| crystal | symmetry | system | method | remark | result |
|---|---|---|---|---|---|
| subsurface interstitial B under the Si-terminated NbSi2(10-12) surface | - | 1.0 B atoms/nm², most stable site up to 2.15 Å deep | rev-vdW-DF2 | - | B vibrational frequency (lowest of three modes, frozen lattice) 384 1/cm; B local vibrational mode (LVM) frequency, middle of three, host frozen 518 1/cm; frequency ν of the stiffest of the three localized B modes with the host held fixed 591 1/cm |
| P-for-W substitution in a freestanding 2H-phase WSe2 monolayer | - | - | rev-vdW-DF2 | such values missed their lab check | (+/0) thermodynamic transition level above the valence band edge -0.01 eV; (+/0) thermodynamic transition level below the conduction band edge 1.61 eV; charge-state transition energy E(+1/0) on the absolute vacuum scale -5.33 eV; (0/-) thermodynamic transition level above the valence band edge 0.83 eV; (0/-) thermodynamic transition level below the conduction band edge 0.77 eV; charge-state transition energy E(0/-1) on the absolute vacuum scale -4.49 eV |
| amorphous 1:4:1 indium-gallium-zinc oxide | - | O atom (bonded to 3 Ga at 1.86 to 1.94 Å), pristine, quenched model 6 | r2SCAN with semicore states | such values missed their lab check; a learned potential made the glass | ¹⁷O quadrupole coupling constant (C_Q) 6.05 MHz |
| amorphous 2:3:1 indium-gallium-zinc oxide | - | 11 O atoms (those within 4 Å of the defect) at interstitial H (charge -1; as H on metal; nearest metals In at 2.0 Å, In at 2.0 Å, Ga at 2.6 Å, Zn at 3.2 Å and In at 3.3 Å) | r2SCAN | not checked against measurements; a learned potential made the glass; usually not the lowest form at this charge; without the cell's charged background, about 0.2 eV higher per unit of positive charge | average defect-induced change in the initial-state O 1s binding energy of the same atoms -0.05 eV |
| V2AlC (vanadium aluminum carbide) | P63/mmc | Nb diffusing by the vacancy mechanism, Al-site substitutional–vacancy pair, vacancy also on the Al site | optB86b-vdW on r2SCAN geometries | the same calculation in r2SCAN missed its lab check; diffusion in real samples may be far faster | activation energy of diffusion with equilibrium vacancies, referenced to bulk Al 3.92 eV |
| ZnO (zinc oxide) | - | Pd incorporated on the Zn sublattice, charge 0, spin 1, about Cs symmetry, nucleus: O with 4 Zn at 1.97 to 1.99 Å, 5.11 Å from the atom with the most spin, mean of 3 alike | PBEsol on HSE06 geometries | - | isotropic part of the ¹⁷O hyperfine tensor -1.90 MHz; ¹⁷O anisotropic hfi parameter (A∥ − a)/2 -0.59 MHz; eQV_zz/h at the ¹⁷O nucleus 0.14 MHz; local spin population from Voronoi analysis 0.007 electrons |
| amorphous 1:3:2 indium-gallium-zinc oxide | - | O atom (neighbours Ga at 1.88 Å (which has 4 O), Ga at 1.96 Å (5 O), In at 2.20 Å (5 O), Zn at 2.37 Å (5 O)), quenched, defect-free, sample ID 5, 1 eV broadening applied, energy calibrant: measured ZnO peak | r2SCAN with half a core hole | not checked against measurements; a learned potential made the glass | O K-edge absorption intensity at the top of peak 1 of 3 (as a cross section) 1.07 Mb; σ_peak (O K-edge, 2nd of 3 peaks) 1.01 Mb; O K-edge NEXAFS cross section at the 3rd of 3 maxima 0.91 Mb |
| S_Te in free-standing monolayer GaTe | - | - | r2SCAN+rVV10 | not checked against measurements | formation energy, neutral charge state, elemental references α-S and solid Te -0.55 eV |
| zinc blende GeSi | F-43m | Pt in an interstitial position, ordered structure, neutral charge state, defect concentration 1×10²⁰ cm⁻³ | PBEsol (partly with r2SCAN force constants) + T-matrix and Boltzmann transport | the same calculation in r2SCAN missed its lab check; may not be converged in the phonon mesh; from a small supercell, whose images affect the defect strongly; the real, disordered material conducts heat much less well; rough, as an atom is too loosely held to be harmonic | relative lowering of the 300 K lattice thermal conductivity 76 %; defect-induced thermal resistivity at room temperature 29 m K/kW |
| amorphous 1:1:2 indium-gallium-zinc oxide | - | O atom (bonded to 1 In, 1 Ga and 1 Zn; to 2 In, 1 Ga and 1 Zn without the defect; 3.69 Å from the defect) at an O vacancy holding two H (charge 0; as two H on metals; the missing O was bonded to 2 In and 2 Zn; nearest metals Zn at 1.8 Å, In at 2.2 Å, In at 2.4 Å, Zn at 2.6 Å and Ga at 3.3 Å) | r2SCAN | such values missed their lab check; a learned potential made the glass | ¹⁷O quadrupole coupling constant (C_Q) 3.63 MHz; asymmetry parameter η of the electric field gradient tensor 0.17 |
| dissociation of adsorbed CH3CH2I into adsorbed CH3CHI and H on F-precovered Mo(110) (10.7 F atoms per nm²) | - | supercell area of 1.12 nm² | rev-vdW-DF2 | this method missed its lab check on clean surfaces' barriers; the layer has a lower arrangement that the search missed; the layer rearranges into a higher form than its reference, and a lower one may exist; any barrier to entering the layer is left out | energy of the activated complex relative to the reactant in the gas phase 0.21 eV |
| HfZrO4 (HZO) | Pc | complex of Al incorporated on the Zr sublattice and W incorporated on the Hf sublattice, polar orthorhombic phase, Hf and Zr in alternate (001) planes, charge -1, spin 1, about C1 symmetry, nucleus: O with 1 W at 2.03 Å, 1 Hf at 2.12 Å and 1 Zr at 2.16 Å, 2.03 Å from the atom with the most spin | r2SCAN on HSE06 geometries | - | eQV_zz/h at the ¹⁷O nucleus 2.62 MHz; local spin population from Voronoi analysis 0.079 electrons |
| near-interface O vacancy with 2 Y replacing 2 adjacent Hf, for monoclinic HfO2(001) on amorphous SiO2 | - | distance to interface 1 = 0.7 Å, in m-HfO2 | HSE06 | one site in one model | total spin magnetic moment (q = 0) 0.00 μ_B |
| dissociation of adsorbed Si2Cl6 into SiCl2SiCl3* and Cl* on Si-terminated TaSi2(10-12) bearing 6.5 CH3 per nm² | - | supercell area of 1.53 nm² | rev-vdW-DF2 | this method missed its lab check on clean surfaces' barriers; the surface itself rearranges; the barrier may be too low, as DFT didn't follow the whole path | barrier height from the adsorbed reactant to the transition state 0.66 eV; energy of the activated complex relative to the reactant in the gas phase 0.19 eV |
| the reaction Ru(C2H5)Cp(CO)2* → Ru(C2H5)(CO)2* + (Cp)* on Ru(10-15) precovered with 4.1 C2H5 per nm² | - | 1.69 nm² cell | rev-vdW-DF2 | the barrier may be far too high, as the path may not begin at the reactant's lowest pose; the saddle has no imaginary mode on a rigid slab; DFT didn't follow the whole path | dTS(Ru-C), breaking bond 2.17 angstrom; transition-state net Bader charge of the adsorbate -1.18 e; zero-point energy contribution to the forward activation barrier -0.06 eV |
| amorphous Ga2O3 | - | Ga atom (bonded to 4 O; 3.67 Å from the defect) at an O vacancy (charge +2; the missing O was bonded to 3 Ga; nearest metals Ga at 2.1 Å, Ga at 2.1 Å, Ga at 2.2 Å, Ga at 3.1 Å and Ga at 3.1 Å) | LAK on r2SCAN geometries | such values missed their lab check; a learned potential made the glass | C_Q (e²qQ/h) of ⁷¹Ga -25.0 MHz |
| WSSe homobilayer with atomic sequence Se-W-S-S-W-Se from the bottom, on the sliding pathway from AbA BcB to AbA CaC | - | P = 1 GPa along the layer normal, ABC notation starting at the bottom, uppercase for anion sites | LDA | not checked against measurements | monolayer C11^2D 145.8 N/m; monolayer C12^2D 27.4 N/m |
| gas-phase addition reaction Ir[MeC(NMe)2](CO)2 + SiH2Cl2 → IrH[MeC(NMe)2](SiHCl2)(CO)2 | - | Me-amd: N,N'-dimethylacetamidinate | transition-state theory with Eckart tunneling on r2SCAN-D4//ωB97X-D3(BJ) | the same calculation in ωB97M-V missed its lab check on rates; may be far slower at low pressure | log10 of the bimolecular rate constant in cm³/(molecule·s) at 100 °C (high-pressure limit) -18.5; log10 of the bimolecular rate constant in cm³/(molecule·s) at 200 °C (high-pressure limit) -17.9; log10 of the bimolecular rate constant in cm³/(molecule·s) at 300 °C (high-pressure limit) -17.4; log10 of the bimolecular rate constant in cm³/(molecule·s) at 400 °C (high-pressure limit) -17.1 |
| gaseous Ti(OMe)4(OMe2) | - | name: (dimethyl ether)tetramethoxotitanium | B2GP-PLYP-D3(BJ)//ωB97X-D3(BJ) | not checked against measurements | vertical ionization energy 9.28 eV; adiabatic ionization potential 8.11 eV; EA (adiabatic) 0.16 eV; anion vertical electron detachment energy (VEDE) 0.85 eV |
| α-alumina | R-3c | complex of Ga incorporated on the Al sublattice and an Al monovacancy, charge -2, spin 1/2, about C1 symmetry, nucleus: Ga with 6 O at 1.81 to 2.19 Å, part of the defect, 4.13 Å from the atom with the most spin | PBEsol on HSE06 geometries | - | ⁶⁹Ga quadrupole coupling constant -16.8 MHz; local spin population from Voronoi analysis 0.001 electrons |
| amorphous SiO2 with 4.1 OH per nm² | - | C atom (in C8H20HfO4; bonded to 2 H, O and C; C-O 1.41 Å, C-C 1.52 Å; one of 3 alike) of reacted Hf(OEt)4 (split into C6H15HfO3 (on O) and C2H5O (on Si)), coverage 0.34 per nm² | r2SCAN ΔSCF on r2SCAN+rVV10 geometries | not checked against measurements; one small patch, and a learned potential made the glass; the surface is metastable, as it has a lower form; other products may be lower | core-level C 1s binding-energy shift (relative to C bonded to 2 H, O and C in gaseous Hf(OEt)4) -0.49 eV; initial-state part of the C 1s shift (relative to C bonded to 2 H, O and C in gaseous Hf(OEt)4) 0.08 eV |
| a-InGaZnO4 (6.9 OH/nm²) | - | loss peak (mostly the Si-H stretch of SiH2 bonded to N and O) in the infrared difference spectrum (after less before, reacting groups only, field normal to the surface, 20 cm-1 line width) of the step O-SiH2(NEt2)* + H2O → O-SiH2(OH)* + HNEt2 (earlier: SiH2(NEt2)2 binds at O-H and loses NEt2 as HNEt2), 1.2 nm² surface cell | r2SCAN+rVV10 | not checked against measurements; one small patch, and a learned potential made the glass; the product may have lower forms | equivalent single-line IR intensity of the bleach (peak-height basis, per cell) 24 km/mol |
| HfO2/SiO2 on (001) Si0.75Ge0.25 coherently strained to silicon | - | Si atom (bonded to 1 O at 1.63 Å, 1 S at 1.99 Å and 2 Ge at 2.45 to 2.46 Å; bonded to the added S; 0.1 Å into the Si0.75Ge0.25 from the Si0.75Ge0.25/SiO2 interface at the channel's lower face) at a Si dangling bond (backed by two Ge and one O) with added S (charge 0; spin moment 1 μB; 0.8 Å into the amorphous SiO2 from the Si0.75Ge0.25/SiO2 interface at the channel's lower face) in a stack | PBEsol ΔSCF on HSE06 geometries | atoms' shifts narrowly missed their lab check; one small model of the interface; the alloy is an ordered stand-in; the frozen core made Si's shifts 12% too large in test molecules | initial-state part of the defect-induced Si 2p BE shift (same atom, with vs. without the defect) -0.11 eV |
| gas-phase dissociation SiMe3(hfac) → SiMe3 + hfac | - | hfac: hexafluoroacetylacetonato | PBE0-D3(BJ)//ωB97X-D3(BJ) | not checked against measurements | bond cleavage energy at 0 K 4.41 eV |